DFT results

1. NaBi2S3F [P21/m]: PBEsol+D3 hole mass (harmonic mean over directions) 1.240 m_e
2. CaCu2Se2 [P-3m1], in the CaCu2S2 lattice: GGA-PBEsol hole mass (harmonic mean over directions) 0.267 m_e